Computed values

crystal	case	method	remark	result
α-cristobalite SiO2(101) with 4.9 single silanols per nm², after adding 2.5 HCl per nm²	one impact of a neutral 25 eV Ar atom, incident along the normal, on a line that passes 1.64 Å from O 0.3 Å below the top and 1.97 Å from H at the top, slab at 0 K, depths below the host's highest atom, negative above it	r²SCAN molecular dynamics	one trajectory, not a mean	instantaneous penetration depth of the projectile at 37 fs -0.09 Å; instantaneous penetration depth of the projectile at 43.5 fs 0.52 Å; instantaneous penetration depth of the projectile at 54.8 fs 1.31 Å; instantaneous penetration depth of the projectile at 90.8 fs 1.36 Å; instantaneous penetration depth of the projectile at 165.8 fs 0.40 Å; instantaneous penetration depth of the projectile at 285.8 fs -0.87 Å
amorphous MgAl₂O₄ network	one Ne atom, lowest-energy interstitial site of one cell, centre 2.33 Å from the nearest pristine host atom, shortest contact with the host Ne···O 2.49 Å	r²SCAN on r²SCAN+rVV10 geometries	not checked against measurements; a learned potential made the glass	dissolution energy (referenced to the free gas, negative if favorable) 0.62 eV
O_i near the SiO₂/Al₀.₂₅Ga₀.₇₅N interface, both polar faces of Al₀.₂₅Ga₀.₇₅N	0.3 Å into the amorphous SiO2 from interface 2, the N face, (000-1), of Al0.25Ga0.75N against SiO2, bonded to 1 Ga + 1 O + 1 Si at charge +2, bonded to 1 Ga + 1 Si at charge -2	TASK	one site in one model; a metastable level in HSE06; the defect moves or rebonds away from this site; its depth differs with its charge; the same calculation in HSE06 missed its lab check	energy of the 0/-1 transition level relative to the valence-band edge of Al₀.₂₅Ga₀.₇₅N 2.29 eV
Rh(CH₂CHCH₂)(CO)₂(ads) → Rh(CO)₂(ads) + CH₂CHCH₂(ads) on O-covered Rh(211), initial O coverage 7.5 atoms nm⁻²	simulation cell of 1.07 nm² in the surface plane	r²SCAN+rVV10//rev-vdW-DF2	the same calculation in rev-vdW-DF2 missed its lab check on clean surfaces' barriers; the layer rearranges into a higher form than its reference, and a lower one may exist; the slab's lower magnetic state isn't used; it binds differently on the clean surface; the clean surface's value is doubtful	change in transition-state energy from the clean surface, with both energies relative to the gas 2.23 eV
non-crystalline In-Ga oxide of metal composition In:Ga = 1:1	O atom (bonded to 2 In and 2 Ga; 2.99 Å from the defect) at an O vacancy with one H 3.0 Å away (charge +1; as H on metal; the missing O was bonded to 2 In and 2 Ga; the metals nearest to the vacant site are In at 2.2 Å, Ga at 2.4 Å, Ga at 2.4 Å, In at 2.8 Å and Ga at 3.4 Å)	DFT (r2SCAN)	not checked against measurements; a learned potential made the glass; without the cell's charged background, about 0.2 eV higher per unit of positive charge; with the core hole its sign may differ	initial-state chemical shift of the O 1s binding energy from its mean in the defect-free film 0.17 eV; initial-state ΔBE(O 1s) vs. the same atom without the defect -0.05 eV
NaCl-type CaO with 4 Be substituted for Ca per 16 formula units	stress-free P1 structure, one SQS configuration, axes of the pseudocubic cell with a ≤ b ≤ c	DFT-PBEsol	the same calculation in r2SCAN+rVV10 missed its lab check	a-axis soft-mode frequency 356 1/cm; soft-mode frequency (E ∥ b) 348 1/cm; soft-mode wavenumber along c 319 1/cm; a-axis soft-mode contribution normalized to the a-axis ionic dielectric constant 0.07; soft-mode fraction of the ionic dielectric constant along b 0.07; fraction of the c-axis ionic permittivity due to the soft mode 0.12
intermediate in the aqueous oxidation of the Si-H bond of SiF3-H by H2O2 with HF	3 further explicit waters, etchant at 1 mol/L, its parts already together, multistep oxidation; at this point: adduct	ωB97M-V/SMD//B3LYP-D4	-	Si-H Wiberg bond order (bond to the leaving group) 0.81; IAO net charge q(Si) of the central atom 1.79 e; net atomic charge of the leaving H from IAO population analysis -0.24 e; Si-O Wiberg bond order (new bond) 0.49
isolated Ag adatom on the bare GaAs(110) surface	-	transition-state theory on r²SCAN+rVV10	this method missed its lab check on barriers	per-path rate constant for hopping in the direction with the second-lowest barrier at 25 °C 0.0018 s⁻¹; per-path rate constant for hopping in the direction with the second-lowest barrier at 100 °C 1.8 s⁻¹; per-path rate constant for hopping in the direction with the second-lowest barrier at 250 °C 4500 s⁻¹; per-path rate constant for hopping in the direction with the second-lowest barrier at 400 °C 340000 s⁻¹